## c-boron nitride, S replacing N complexed with C replacing B (S_N–C_B), charge +1, spin 1/2, about C3v symmetry, nucleus: B with 4 N at 1.55 to 1.61 Å, 2.6 Å from the atom with the most spin, mean of 6 alike
HSE results
remark: in a test radical the isotropic part was over 25% off the all-electron value
smallest-magnitude ¹¹B A-tensor principal component: 1.82 MHz
middle ¹¹B hyperfine tensor eigenvalue (ordered by magnitude): 2.36 MHz
largest-magnitude principal value of the ¹¹B hyperfine tensor: 5.25 MHz
core-polarization contribution to the ¹¹B isotropic hyperfine coupling constant: -0.88 MHz

## 4H-silicon carbide (P6_3mc), Mg replacing Si complexed with B replacing Si (Mg_Si–B_Si), 4H polytype, charge -1, spin 1, on the quasi-cubic site of Si and the quasi-cubic site of Si, about C1 symmetry, nucleus: B with 4 C at 1.67 to 1.78 Å, part of the defect, 1.67 Å from the atom with the most spin
HSE results
remark: the ground state is unsure; in a test radical the isotropic part was over 25% off the all-electron value
smallest-magnitude ¹¹B A-tensor principal component: -8.89 MHz
middle ¹¹B hyperfine tensor eigenvalue (ordered by magnitude): -11.0 MHz
largest-magnitude principal value of the ¹¹B hyperfine tensor: -12.2 MHz
core-polarization contribution to the ¹¹B isotropic hyperfine coupling constant: 0.21 MHz

## rock-salt magnesia, Ti replacing Mg complexed with B replacing Mg (Ti_Mg–B_Mg), charge +1, spin 1, about C1 symmetry, nucleus: B with 3 O at 1.39 to 1.40 Å and 3 Mg at 2.40 to 2.46 Å, part of the defect, 3.13 Å from the atom with the most spin
HSE results
remark: in a test radical the isotropic part was over 25% off the all-electron value
smallest-magnitude ¹¹B A-tensor principal component: 6.19 MHz
middle ¹¹B hyperfine tensor eigenvalue (ordered by magnitude): 6.80 MHz
largest-magnitude principal value of the ¹¹B hyperfine tensor: 9.06 MHz
core-polarization contribution to the ¹¹B isotropic hyperfine coupling constant: -0.49 MHz

## wurtzite GaN (P63mc), B on Ga's site next to interstitial Be, charge +1, spin 1/2, about Cs symmetry, nucleus: B with 3 N at 1.51 to 1.65 Å and 1 Be at 1.89 Å, part of the defect and with the most spin
HSE results
remark: this charge is never the stable one; in a test radical the isotropic part was over 25% off the all-electron value
smallest-magnitude ¹¹B A-tensor principal component: 204 MHz
middle ¹¹B hyperfine tensor eigenvalue (ordered by magnitude): 205 MHz
largest-magnitude principal value of the ¹¹B hyperfine tensor: 305 MHz
core-polarization contribution to the ¹¹B isotropic hyperfine coupling constant: -41.1 MHz